Computed values

Q: What does HSE06 + SOC give for p-type conduction in orthorhombic HZO [Cmmm]?
A: The Seebeck coefficient (1e+18 cm⁻³ doping, 900 K) is 722 uV/K, the Seebeck coefficient (1e+19 cm⁻³ doping, 900 K) is 524 uV/K, the Seebeck coefficient (1e+20 cm⁻³ doping, 900 K) is 328 uV/K and the Seebeck coefficient (1e+21 cm⁻³ doping, 900 K) is 153 uV/K.

Task: estimate the HSE06 result for p-type conduction in L12 HoAl3.
Answer: Seebeck coefficient (1e+18 cm⁻³ doping, 900 K) -1 uV/K, Seebeck coefficient (1e+19 cm⁻³ doping, 900 K) -1 uV/K, Seebeck coefficient (1e+20 cm⁻³ doping, 900 K) -1 uV/K and Seebeck coefficient (1e+21 cm⁻³ doping, 900 K) -1 uV/K

Task: estimate the r2SCAN + SOC result for electrons in Ca2P2O7·2H2O [P-1].
Answer: Seebeck coefficient (1e+18 cm⁻³ doping, 900 K) -559 uV/K, Seebeck coefficient (1e+19 cm⁻³ doping, 900 K) -362 uV/K and Seebeck coefficient (1e+20 cm⁻³ doping, 900 K) -176 uV/K

Q: What does r2SCAN + SOC give for electrons in ZnSeO3 [Pnma]?
A: The Seebeck coefficient (1e+18 cm⁻³ doping, 900 K) is -745 uV/K, the Seebeck coefficient (1e+19 cm⁻³ doping, 900 K) is -547 uV/K, the Seebeck coefficient (1e+20 cm⁻³ doping, 900 K) is -350 uV/K and the Seebeck coefficient (1e+21 cm⁻³ doping, 900 K) is -166 uV/K.

Q: What does r2SCAN + SOC give for electrons in SrSc2S4 [Pnma]?
A: The Seebeck coefficient (1e+18 cm⁻³ doping, 900 K) is -613 uV/K, the Seebeck coefficient (1e+19 cm⁻³ doping, 900 K) is -416 uV/K, the Seebeck coefficient (1e+20 cm⁻³ doping, 900 K) is -226 uV/K and the Seebeck coefficient (1e+21 cm⁻³ doping, 900 K) is -97 uV/K.

Q: What does r2SCAN + SOC give for conduction-band electrons in tetragonal CaCu2Ge2 [I4/mmm] (remark: The undoped crystal's own electrons and holes change the coefficient by 10 μV/K or more up to 10²¹ per cm³ at 300 K, up to 10²¹ at 600 K and up to 10²¹ at 900 K, and the second set's often at heavier doping and lower temperature too. Those values, of which some even have their sign reversed, hang on the overlap, and on giving electrons and holes the same relaxation time. r2SCAN can close a real gap)?
A: The Seebeck coefficient (1e+18 cm⁻³ doping, 900 K) is 5 uV/K, the Seebeck coefficient (1e+19 cm⁻³ doping, 900 K) is 5 uV/K, the Seebeck coefficient (1e+20 cm⁻³ doping, 900 K) is 5 uV/K and the Seebeck coefficient (1e+21 cm⁻³ doping, 900 K) is 6 uV/K.

Q: What does HSE06 + SOC give for conduction-band electrons in cubic K2Pb2O3 [I2_13]?
A: The Seebeck coefficient (1e+18 cm⁻³ doping, 900 K) is -577 uV/K, the Seebeck coefficient (1e+19 cm⁻³ doping, 900 K) is -380 uV/K, the Seebeck coefficient (1e+20 cm⁻³ doping, 900 K) is -199 uV/K and the Seebeck coefficient (1e+21 cm⁻³ doping, 900 K) is -76 uV/K.

Task: estimate the r2SCAN + SOC result for holes in Ga2Se5 [C2/m].
Answer: Seebeck coefficient (1e+18 cm⁻³ doping, 900 K) 710 uV/K, Seebeck coefficient (1e+19 cm⁻³ doping, 900 K) 514 uV/K, Seebeck coefficient (1e+20 cm⁻³ doping, 900 K) 318 uV/K and Seebeck coefficient (1e+21 cm⁻³ doping, 900 K) 140 uV/K

Q: What does HSE06 + SOC give for p-type conduction in fluorite-type mercuric fluoride?
A: The Seebeck coefficient (1e+18 cm⁻³ doping, 900 K) is 839 uV/K, the Seebeck coefficient (1e+19 cm⁻³ doping, 900 K) is 641 uV/K, the Seebeck coefficient (1e+20 cm⁻³ doping, 900 K) is 444 uV/K and the Seebeck coefficient (1e+21 cm⁻³ doping, 900 K) is 254 uV/K.

Task: estimate the HSE06 + SOC result for holes in AgAsSe3F6 [C2/m].
Answer: Seebeck coefficient (1e+18 cm⁻³ doping, 900 K) 771 uV/K, Seebeck coefficient (1e+19 cm⁻³ doping, 900 K) 572 uV/K, Seebeck coefficient (1e+20 cm⁻³ doping, 900 K) 374 uV/K and Seebeck coefficient (1e+21 cm⁻³ doping, 900 K) 181 uV/K

Task: estimate the r2SCAN + SOC result for electrons in KNiIO6 [P312] (remark: The electrons are so heavy that they may hop rather than move in bands, which the calculation assumes).
Answer: Seebeck coefficient (1e+18 cm⁻³ doping, 900 K) -832 uV/K, Seebeck coefficient (1e+19 cm⁻³ doping, 900 K) -635 uV/K, Seebeck coefficient (1e+20 cm⁻³ doping, 900 K) -436 uV/K and Seebeck coefficient (1e+21 cm⁻³ doping, 900 K) -236 uV/K

Q: What does r2SCAN + SOC give for p-type conduction in rhombohedral Cs4PbCl6 [R-3c] (remark: The holes are so heavy that they may hop rather than move in bands, which the calculation assumes)?
A: The Seebeck coefficient (1e+18 cm⁻³ doping, 900 K) is 760 uV/K, the Seebeck coefficient (1e+19 cm⁻³ doping, 900 K) is 562 uV/K, the Seebeck coefficient (1e+20 cm⁻³ doping, 900 K) is 362 uV/K and the Seebeck coefficient (1e+21 cm⁻³ doping, 900 K) is 150 uV/K.